Calculated properties

Compound & System & Theory & Remark & Result \\
\hline
Ca–Co pair (neutral atoms, isolated) & lowest-energy state found, with respect to the isolated atoms & scalar-relativistic CCSD(T) & not checked against measurements; less sure, as one determinant describes the pair poorly & interaction energy at a separation of 1.5 Å 4.750 eV; interaction energy at a separation of 1.6 Å 3.163 eV; interaction energy at a separation of 1.8 Å 1.499 eV; interaction energy at a separation of 2 Å 1.362 eV \\
Be–Si pair (neutral atoms, isolated) & lowest-energy state found, with respect to the isolated atoms & scalar-relativistic LDA & not checked against measurements & interaction energy at a separation of 2 Å -2.122 eV \\
Ru–Tl pair (neutral atoms, isolated) & lowest-energy state found, with respect to the isolated atoms & scalar-relativistic Hartree-Fock & not checked against measurements; lacks spin-orbit coupling, which matters here & interaction energy at a separation of 1.1 Å 191.0 eV; interaction energy at a separation of 1.2 Å 127.1 eV; interaction energy at a separation of 1.3 Å 85.62 eV; interaction energy at a separation of 1.4 Å 58.38 eV; interaction energy at a separation of 1.5 Å 40.24 eV; interaction energy at a separation of 1.6 Å 27.28 eV \\
Xe–Pt pair (neutral atoms, isolated) & lowest-energy state found, with respect to the isolated atoms & scalar-relativistic LDA & not checked against measurements; lacks spin-orbit coupling, which matters here & interaction energy at a separation of 2 Å 0.851 eV; interaction energy at a separation of 2.2 Å -1.112 eV; interaction energy at a separation of 2.4 Å -1.487 eV \\
Sb–Os pair (neutral atoms, isolated) & lowest-energy state found, with respect to the isolated atoms & scalar-relativistic ωB97M-V & not checked against measurements; lacks spin-orbit coupling, which matters here & interaction energy at a separation of 1.8 Å 6.315 eV; interaction energy at a separation of 2 Å 0.314 eV; interaction energy at a separation of 2.2 Å -1.643 eV \\
Cl–Ar pair (neutral atoms, isolated) & lowest-energy state found, with respect to the isolated atoms & scalar-relativistic CCSD(T) & not checked against measurements & interaction energy at a separation of 1.1 Å 56.17 eV; interaction energy at a separation of 1.2 Å 37.24 eV; interaction energy at a separation of 1.3 Å 25.55 eV; interaction energy at a separation of 1.4 Å 18.34 eV; interaction energy at a separation of 1.5 Å 13.49 eV; interaction energy at a separation of 1.6 Å 9.613 eV \\
C–Fe pair (neutral atoms, isolated) & lowest-energy state found, with respect to the isolated atoms & scalar-relativistic CCSD(T) & not checked against measurements & interaction energy at a separation of 0.35 Å 897.9 eV; interaction energy at a separation of 0.4 Å 643.0 eV; interaction energy at a separation of 0.45 Å 468.5 eV; interaction energy at a separation of 0.5 Å 341.4 eV; interaction energy at a separation of 0.6 Å 180.6 eV; interaction energy at a separation of 0.7 Å 95.09 eV \\
Si–Tl pair (neutral atoms, isolated) & lowest-energy state found, with respect to the isolated atoms & scalar-relativistic PBE0 & not checked against measurements & interaction energy at a separation of 0.25 Å 10547.5 eV; interaction energy at a separation of 0.3 Å 6771.2 eV; interaction energy at a separation of 0.35 Å 4569.4 eV; interaction energy at a separation of 0.4 Å 3190.3 eV; interaction energy at a separation of 0.45 Å 2274.1 eV; interaction energy at a separation of 0.5 Å 1653.0 eV \\
Li–Mg pair (neutral atoms, isolated) & lowest-energy state found, with respect to the isolated atoms & scalar-relativistic Hartree-Fock & not checked against measurements & interaction energy at a separation of 0.25 Å 587.9 eV; interaction energy at a separation of 0.3 Å 413.9 eV; interaction energy at a separation of 0.35 Å 310.3 eV; interaction energy at a separation of 0.4 Å 241.5 eV; interaction energy at a separation of 0.45 Å 187.9 eV; interaction energy at a separation of 0.5 Å 145.2 eV \\
Al–Re pair (neutral atoms, isolated) & lowest-energy state found, with respect to the isolated atoms & scalar-relativistic ωB97M-V & not checked against measurements; lacks spin-orbit coupling, which matters here & interaction energy at a separation of 1.5 Å 13.06 eV; interaction energy at a separation of 1.6 Å 8.136 eV; interaction energy at a separation of 1.8 Å 2.589 eV; interaction energy at a separation of 2 Å 0.235 eV; interaction energy at a separation of 2.2 Å -0.627 eV \\
an isolated pair of neutral Sr atoms & lowest electronic state found, relative to the separate atoms & scalar-relativistic r²SCAN & not checked against measurements & interaction energy at a separation of 0.7 Å 723.4 eV; interaction energy at a separation of 0.8 Å 460.7 eV; interaction energy at a separation of 0.9 Å 305.6 eV; interaction energy at a separation of 1 Å 206.8 eV; interaction energy at a separation of 1.1 Å 142.9 eV; interaction energy at a separation of 1.2 Å 99.61 eV \\
an isolated pair of neutral Sr and Cs atoms & lowest electronic state found, relative to the separate atoms & scalar-relativistic LDA & not checked against measurements & interaction energy at a separation of 3.75 Å 0.049 eV; interaction energy at a separation of 4 Å -0.116 eV; interaction energy at a separation of 4.4 Å -0.231 eV \\
Zn–Ir pair (neutral atoms, isolated) & lowest-energy state found, with respect to the isolated atoms & scalar-relativistic Hartree-Fock & not checked against measurements; lacks spin-orbit coupling, which matters here & interaction energy at a separation of 1.6 Å 13.21 eV; interaction energy at a separation of 1.8 Å 5.407 eV; interaction energy at a separation of 2 Å 1.949 eV; interaction energy at a separation of 2.2 Å 0.500 eV \\
Xe–Hf pair (neutral atoms, isolated) & lowest-energy state found, with respect to the isolated atoms & scalar-relativistic LDA & not checked against measurements; lacks spin-orbit coupling, which matters here & interaction energy at a separation of 3.25 Å -0.143 eV; interaction energy at a separation of 3.5 Å -0.127 eV \\
Si–W pair (neutral atoms, isolated) & lowest-energy state found, with respect to the isolated atoms & scalar-relativistic LDA & not checked against measurements; lacks spin-orbit coupling, which matters here & interaction energy at a separation of 0.9 Å 181.2 eV; interaction energy at a separation of 1 Å 113.9 eV; interaction energy at a separation of 1.1 Å 71.46 eV; interaction energy at a separation of 1.2 Å 44.86 eV; interaction energy at a separation of 1.3 Å 27.75 eV; interaction energy at a separation of 1.4 Å 16.60 eV \\
Ca–Os pair (neutral atoms, isolated) & lowest-energy state found, with respect to the isolated atoms & scalar-relativistic r²SCAN & not checked against measurements; lacks spin-orbit coupling, which matters here & interaction energy at a separation of 1 Å 135.3 eV; interaction energy at a separation of 1.1 Å 83.15 eV; interaction energy at a separation of 1.2 Å 50.95 eV; interaction energy at a separation of 1.3 Å 30.62 eV; interaction energy at a separation of 1.4 Å 17.78 eV; interaction energy at a separation of 1.5 Å 9.850 eV \\
In–La pair (neutral atoms, isolated) & lowest-energy state found, with respect to the isolated atoms & scalar-relativistic Hartree-Fock & not checked against measurements & interaction energy at a separation of 0.35 Å 9922.1 eV; interaction energy at a separation of 0.4 Å 6937.2 eV; interaction energy at a separation of 0.45 Å 4976.3 eV; interaction energy at a separation of 0.5 Å 3662.6 eV; interaction energy at a separation of 0.6 Å 2032.9 eV; interaction energy at a separation of 0.7 Å 1207.8 eV \\
an isolated pair of neutral C and Ba atoms & lowest electronic state found, relative to the separate atoms & scalar-relativistic PBE0 & not checked against measurements & interaction energy at a separation of 0.15 Å 10860.0 eV; interaction energy at a separation of 0.2 Å 6249.7 eV; interaction energy at a separation of 0.25 Å 3861.2 eV; interaction energy at a separation of 0.3 Å 2543.7 eV; interaction energy at a separation of 0.35 Å 1771.1 eV; interaction energy at a separation of 0.4 Å 1279.2 eV \\
Ru–Bi pair (neutral atoms, isolated) & lowest-energy state found, with respect to the isolated atoms & scalar-relativistic r²SCAN & not checked against measurements & interaction energy at a separation of 0.4 Å 8186.9 eV; interaction energy at a separation of 0.45 Å 5724.2 eV; interaction energy at a separation of 0.5 Å 4127.9 eV; interaction energy at a separation of 0.6 Å 2304.0 eV; interaction energy at a separation of 0.7 Å 1338.2 eV; interaction energy at a separation of 0.8 Å 794.2 eV \\
an isolated pair of neutral Ta atoms & lowest electronic state found, relative to the separate atoms & scalar-relativistic ωB97M-V & not checked against measurements & interaction energy at a separation of 0.9 Å 435.2 eV; interaction energy at a separation of 1 Å 256.0 eV \\
Pd–Hf pair (neutral atoms, isolated) & lowest-energy state found, with respect to the isolated atoms & scalar-relativistic LDA & not checked against measurements & interaction energy at a separation of 0.35 Å 10925.7 eV; interaction energy at a separation of 0.4 Å 7461.1 eV; interaction energy at a separation of 0.45 Å 5174.1 eV; interaction energy at a separation of 0.5 Å 3631.4 eV; interaction energy at a separation of 0.6 Å 1929.0 eV; interaction energy at a separation of 0.7 Å 1093.0 eV \\
Rb–Sn pair (neutral atoms, isolated) & lowest-energy state found, with respect to the isolated atoms & scalar-relativistic CCSD(T) & not checked against measurements & interaction energy at a separation of 0.9 Å 354.2 eV; interaction energy at a separation of 1 Å 227.6 eV; interaction energy at a separation of 1.1 Å 151.6 eV; interaction energy at a separation of 1.2 Å 103.7 eV; interaction energy at a separation of 1.3 Å 72.07 eV; interaction energy at a separation of 1.4 Å 50.48 eV \\
Cl–Cr pair (neutral atoms, isolated) & lowest-energy state found, with respect to the isolated atoms & scalar-relativistic PBE0 & not checked against measurements & interaction energy at a separation of 1.8 Å -2.040 eV; interaction energy at a separation of 2 Å -3.504 eV \\
an isolated pair of neutral Si and Ca atoms & lowest electronic state found, relative to the separate atoms & scalar-relativistic MP2 & not checked against measurements & interaction energy at a separation of 0.15 Å 9940.2 eV; interaction energy at a separation of 0.2 Å 5702.0 eV; interaction energy at a separation of 0.25 Å 3598.1 eV; interaction energy at a separation of 0.3 Å 2464.4 eV; interaction energy at a separation of 0.35 Å 1756.2 eV; interaction energy at a separation of 0.4 Å 1239.9 eV \\